Computed values

| Compound | Symmetry | Case | Functional | Remark | Theoretical E_gap [eV] |
|---|---|---|---|---|---|
| BaCd2 (110) | Imma | 4.4 Å film | HSE12 | doubtful | 0.23 |